r2SCAN gives Sc$_3$CoGa$_{11}$ (#123) (spin-orbit: if heavy) an electrical resistivity of a square nanowire 8 nm wide at 300 K (r2SCAN, with any SOC correction) of 25.4 μΩ-cm.
r²SCAN+U predicts that MnTiO4 (Pmc21) has a lowest Γ-point optical vibrational wavenumber of 50 cm-1.
r²SCAN+rVV10 gives Zr(TeO$_3$)$_2$ (#205) a pressure coefficient of the mean refractive index of 24.48 10⁻³ per GPa, a maximum stress-optic constant C of 15.2 per TPa, a max. AOFM for longitudinal acoustic waves of 26.45 10⁻¹⁵ s³/kg and a highest value of the Brillouin figure n⁷p²/(ρv) of 641.1 10⁻⁹ m² s/kg.
an independent-particle absorption spectrum (r²SCAN, shifted to HSE06's gap) gives Ba6PdTi2O11 (Immm) (gap: HSE06, wavelength: 589, thickness: 500) a theoretical offset of the absorption edge above E$_g$ of 1.22 eV, a n(589 nm) of 2.20 and a Δn at 589 nm of 0.118.